Calculated properties

1. EuSeO3 (P-1): HSE06 volume 18.4 Å³/atom